Computed values

compound, system, functional, remark, result
α-cristobalite SiO2(101) surface with 2.4 OSi(CH3)3 and 2.4 OH groups per nm², "Xe atom (no bond to the surface) of reacted XeF2 (split into Xe (with no bond to the surface), F (on Si) and CH3F (with CH3 from the slab, with no bond to the surface)), surface coverage 0.61 nm⁻²", r2SCAN on r2SCAN+rVV10 geometries, one of several forms of this termination; other products may be lower, "Bader charge of Xe (ground state) 0.03 e; Bader charge of Xe (with the core hole, counting its charge) 0.94 e; adsorbate's gain of Bader electrons with the core hole (which overstates the charge transfer) 0.08"
beta-N4Si3, "point defect Bi_{Si}, spin magnetic moments of 0 and 1 μB in charge states -1 and -2, respectively", r2SCAN + one-dimensional multiphonon theory with HSE06 coupling, "it has rearranged away from the named sites; other routes probably dominate; such values missed their lab check badly, and real capture can be far faster", direct multiphonon capture cross-section at 300 K (electron capture at charge -1) 1.4e-20 cm²
splitting of Si(OSiH3)2(OH)–CH3 (a cluster mimicking low-k organosilica) at the Si–C bond by OH⁻ under aqueous conditions, "3 additional explicit H₂O, etchant at 1 mol L⁻¹, associative reaction path", ωB97M-V/SMD//B3LYP-D4, this method missed its lab check, "Gibbs energy barrier at 25 °C (largest rise from the reactants or any minimum reached first) 139.9 kJ/mol; log10 of the Eyring rate per bond in s⁻¹ (25 °C, 1 mol/L of etchant) -11.7; log10 of the second-order Eyring rate constant per bond in L mol⁻¹ s⁻¹ (25 °C, dilute limit) -9.8"
Hf0.5Zr0.5O2 in the polar orthorhombic Pca2_1 structure with W replacing 6.25% of the cations and 3.12% of the cation sites left empty for charge compensation, "unstressed, one Zr15Hf14W2O64 SQS, +P to −P along the lowest unconstrained path located, 32 f.u. switched", r²SCAN, not checked against measurements, switching barrier 31.9 meV per formula unit
polar orthorhombic (Pca21) HfO2 with W on 12.5% of the cation sites and compensating vacancies on 6.25% of the cation sites, "stress-free, one quasi-random Hf26W4O64 cell, single domain, axis 1 the long one and 3 along the polarization as counted from fluorite", LDA, "not checked against measurements; uncertain, as one strain is very soft", piezoelectric constant d33 -2.3 pm/V; piezoelectric constant d31 -7.2 pm/V; piezoelectric constant d32 -4.4 pm/V; piezoelectric constant d15 -4.9 pm/V; piezoelectric constant d24 8.8 pm/V
cubic In2O3, "point defect Li_{i}, most stable configuration on the diffusion path", HSE, not checked against measurements, "relaxation volume (charge +1, Fermi level at the valence band top) 5.6 Å³; relaxation volume (charge +1, Fermi level at the conduction band bottom) 11.6 Å³"
A15 AlV3, -, rev-vdW-DF2, has imaginary modes, harmonic enthalpy of formation at 298 K -0.123 eV/atom
clean (110) surface of tungsten, "isopropoxodimethylaluminium adsorbed on a full inhibitor layer of butanethiol (bound by BuSH → C4H9* + S* + ½ H2; 2.7 per nm²), less one molecule per cell,, simulation cell cross-section 1.48 nm²", rev-vdW-DF2//r2SCAN+rVV10, not checked against measurements, molecular adsorption energy (negative if bound) -2.06 eV
a free-standing (011) film of 6 cation layers cut from monoclinic (P21/c) HfO2, bare, r2SCAN+rVV10, not checked against measurements; the k-mesh can miss a band edge, "electron affinity (from the bulk band edge, mean of both faces) 1.80 eV"
amorphous InGaZnO4 of low density (5.24 g/cm³), "O atom (bonded to 1 In, 2 Ga and 1 Zn at 1.93 to 2.27 Å), defect-free, quenched sample 3", LAK on r2SCAN geometries, such values missed their lab check; a learned potential made the glass, quadrupole coupling C_Q of ¹⁷O 1.03 MHz
gas-phase SiH2Cl2 activation by Co(CO)3 through oxidative addition to yield Co(SiH2Cl)Cl(CO)3, -, r2SCAN-D4//ωB97X-D3(BJ), the same calculation in ωB97M-V missed its lab check on transition metals' reaction enthalpies, reaction enthalpy at 298 K -44.4 kJ/mol
the aqueous reaction CH3C(O)OOH + SiH(OH)(SiH3)2 → CH3COOH + SiH(OH)(SiH3)(OSiH3), "undissociated molecules at 1 mol/L in pure water, no explicit solvent", DLPNO-CCSD(T)/CBS//B3LYP-D4 plus ωB97M-V/SMD solvation, checked against only a few measurements, Gibbs energy of reaction at 25 °C -537.1 kJ/mol